1. Pd (space group Fm-3m), (110) surface, 8.4 Å film: PET-MAD-S 1.6 (machine-learned potential) surface energy σ 1.9 J m-2; vs experiment: Pd (fcc, Fm-3m): mean surface energy 2.1 J/m²